Simulation summary

KCl(100) grown on GeSb2Te4(0001) by r2SCAN+rVV10 => separation work 0.19 J m⁻², smallest cross-interface atomic separation 3.63 angstrom, interface dipole -0.30 eV
Os3Nb gate on a-HfO2 by DFT-r2SCAN (remark: a learned potential made the glass; this method failed a lab check: effective work function on HfO₂) => EWF 4.222 eV